DFT results

- bare AlN(10-10) surface, Mo atom (bonded to 6 C) of intact adsorbed Mo(CO)6, adsorption density 1.08 nm⁻²: HSE06 ΔSCF on r2SCAN+rVV10 geometries (remark: not checked against measurements; a bond of the surface opens; less sure for a transition metal in a compound) core-level Mo 3d5/2 binding-energy shift (relative to Mo bonded to 6 C in gaseous hexacarbonylmolybdenum) -2.49 eV
- hydroxyl-terminated MgO(111) with 13.1 bridging OH groups per square nanometer, Mo atom (bonded to 2 O and 2 Cl, and to O of the surface) of intact adsorbed MoO2Cl2, adsorption density 1.09 nm⁻²: r2SCAN ΔSCF on r2SCAN+rVV10 geometries (remark: not checked against measurements; a bond of the surface opens; less sure, as electrons probably drifted into a level that the hole pulls down; less sure for a transition metal in a compound) core-level Mo 3d5/2 binding-energy shift (relative to Mo bonded to 2 O and 2 Cl in gaseous MoO2Cl2) -4.42 eV, final-state (screening) part of the Mo 3d5/2 shift (relative to Mo bonded to 2 O and 2 Cl in gaseous MoO2Cl2) -1.99 eV
- amorphous Ta2O5 surface at a coverage of 4.7 OH per nm², Mo atom (bonded to 2 O and 2 Cl, and to 2 O of the surface) of intact adsorbed MoO2Cl2, adsorption density 0.79 nm⁻²: r2SCAN ΔSCF on r2SCAN+rVV10 geometries (remark: not checked against measurements; one small patch, and a learned potential made the glass; the surface is metastable, as it has a lower form; less sure, as electrons probably drifted into a level that the hole pulls down; less sure for a transition metal in a compound) core-level Mo 3d5/2 binding-energy shift (relative to Mo bonded to 2 O and 2 Cl in gaseous MoO2Cl2) -2.15 eV, final-state (screening) part of the Mo 3d5/2 shift (relative to Mo bonded to 2 O and 2 Cl in gaseous MoO2Cl2) -1.81 eV
- bare bixbyite In2O3(111), Mo atom (in F5Mo; bonded to 5 F, and to O of the surface) of reacted MoF6 (split into F5MoO (with O from the slab, on In) and F (on In)), coverage 0.56 per nm²: r2SCAN ΔSCF on r2SCAN+rVV10 geometries (remark: not checked against measurements; other products may be lower; less sure, as electrons probably drifted into a level that the hole pulls down; less sure for a transition metal in a compound) core-level Mo 3d5/2 binding-energy shift (relative to Mo bonded to 6 F in gaseous MoF6) -4.58 eV, final-state (screening) part of the Mo 3d5/2 shift (relative to Mo bonded to 6 F in gaseous MoF6) -2.80 eV
- bare (110)-oriented tantalum surface, Mo atom (bonded to 4 Ta of the surface) of reacted MoCl5 (split into Mo (on Ta) and 5 × Cl (on Ta)), adsorption density 0.81 nm⁻²: r2SCAN ΔSCF on r2SCAN+rVV10 geometries (remark: not checked against measurements; other products may be lower; less sure for a transition metal in a compound) core-level Mo 3d5/2 binding-energy shift (relative to Mo bonded to 6 C in gaseous hexacarbonylmolybdenum, after adding the adsorbate-free surface's work function) -3.30 eV, initial-state part of the Mo 3d5/2 shift (relative to Mo bonded to 6 C in gaseous hexacarbonylmolybdenum, after adding the adsorbate-free surface's work function) -0.22 eV, final-state (screening) part of the Mo 3d5/2 shift (relative to Mo bonded to 6 C in gaseous hexacarbonylmolybdenum, after adding the adsorbate-free surface's work function) -3.08 eV
- dried non-crystalline SiO2 with strained, surface-exposed Si and free OH at an areal density of 1.4 nm⁻², Mo atom (bonded to 12 C, and to Si of the surface) of intact adsorbed Mo(C6H6)2, adsorption density 0.69 nm⁻²: r2SCAN ΔSCF on r2SCAN+rVV10 geometries (remark: not checked against measurements; one small patch, and a learned potential made the glass; the surface is metastable, as it has a lower form; less sure for a transition metal in a compound) core-level Mo 3d5/2 binding-energy shift (relative to Mo bonded to 12 C in gaseous Mo(C6H6)2) 1.84 eV, initial-state part of the Mo 3d5/2 shift (relative to Mo bonded to 12 C in gaseous Mo(C6H6)2) 2.78 eV, final-state (screening) part of the Mo 3d5/2 shift (relative to Mo bonded to 12 C in gaseous Mo(C6H6)2) -0.94 eV
- bare rutile SnO2(110), Mo atom (in F5Mo; bonded to 5 F, and to O of the surface) of reacted MoF6 (split into F5Mo (on O and Sn) and F (on Sn)), coverage 0.78 per nm²: PBEsol ΔSCF on r2SCAN+rVV10 geometries (remark: not checked against measurements; other products may be lower; less sure, as electrons probably drifted into a level that the hole pulls down; less sure for a transition metal in a compound) core-level Mo 3d5/2 binding-energy shift (relative to Mo bonded to 6 F in gaseous MoF6) -3.12 eV